1. bare monoclinic-phase ZrO2 (-111) substrate, surface Zr atom (bonded to 5 O, and to O of the adsorbate; 1.1 Å below the adsorbate-free surface's top heavy atom) beside intact adsorbed EtCOOH, coverage 0.75 per nm²: r2SCAN ΔSCF on r2SCAN+rVV10 geometries (remark: its lab check passed, but had no case like this; at best metastable, as a reacted form is lower; a bond of the surface opens; less sure for a transition metal in a compound) XPS chemical shift of Zr 3d5/2 from the substrate component -0.11 eV, Zr 3d5/2 core-level shift excluding final-state screening, relative to the same line of the substrate -0.27 eV, final-state term of ΔE_B(Zr 3d5/2) relative to the substrate peak 0.16 eV